First-principles data

We ran r2SCAN on a neutral Mo-on-Ta antisite defect in ordered Ta0.5Nb0.5Mo2P3 in P-6m2, no. 187 (calculated in a cell of 48 atoms) and found that its average displacement of first-nearest-neighbor atoms away from the defect site is -0.029 Å and its max. displacement of host atoms is 0.030 Å.
We ran r²SCAN+D3(BJ) on a substitutional P impurity at the Cu site in delafossite copper gallium oxide in R-3m, no. 166 (14.3% P doping) and found that its calculated occupied-unoccupied gap is 0.000 eV.
When RuSr2H6 in Fm-3m, no. 225 is calculated with OFR2 (remark: doubtful: it includes the strain energy of another functional's geometry), the enthalpy of formation is -0.66 eV per atom.
When a substitutional Ag impurity at the Cu site in Ga2CuPd3 in C2/c, no. 15 (on 1 of 4 sublattice sites) is calculated with HSE06, the DOS within ~0.4 eV of EF is 0.213 states/eV per atom.
When Ag2Ti in P6/mmm, no. 191 is calculated with EAM (force field) (remark: without LO-TO splitting), the maximum zone-center phonon frequency (no LO-TO splitting) is 178 cm⁻¹.
When a neutral native Mo interstitial in MoBaO3 in P6_3/mmc, no. 194 (calculated in a cell of 40 atoms) is calculated with r2SCAN, the max. displacement of host atoms is 0.985 Å.
We ran PBEsol on a substitutional Zn impurity at the Mg site in MgCaBa in I4mm, no. 107 (on 1 of 9 sublattice sites) and found that its substitutional energy is -0.15 eV.
When the (100) PbCsCl2Br surface in P4/mbm, no. 127 (slab thickness = 7.7 Å) is calculated with HSE06, the surface energy σ is 0.10 J m⁻².
We ran HSE06 on the (001) Pt3RhNb surface in Cmcm, no. 63 (slab thickness = 7.7 Å) and found that its calculated bandgap is 0.00 eV.
When the (11-20) ordered Ba0.75Ca0.25 surface in P-6m2, no. 187 (slab thickness = 4.2 Å) is calculated with PBEsol (remark: doubtful: a label or description may not fit the structure that was computed), the work function Φ is 2.40 eV.
When a substitutional Gd impurity at the Nb site in 2H-niobium disulphide (on 1 of 8 sublattice sites) is calculated with rVV10 (remark: doubtful), the net spin magnetisation per cell is 6.969 μ_B.
We ran rev-vdW-DF2 on Sb substituting for Bi in Lu3BiO3 in C2/m (1 in 4) and found that its calculated occupied-unoccupied gap is 0.130 eV.